orthorhombic ZrHf3O8 (010) (No. 65), 3.5-Å-thick slab
functional: DFT (LDA)
specific surface energy: 2.34 J m-2

ZrGeTe (P4/nmm), (100) surface, 15.5 Å film
functional: WC
remark: doubtful: it includes the strain energy of another functional's geometry
specific surface energy: 1.33 J m-2

tetragonal VNbO4 (110) (No. 109), 7.0-Å-thick slab
functional: SevenNet-0 (machine-learned potential)
specific surface energy: 0.83 J m-2

hexagonal cobalt monoselenide (CoSe) (No. 194), (11-20) surface, 8.9-Å-thick slab
functional: SevenNet-l3i5 (machine-learned potential)
specific surface energy: 0.40 J m-2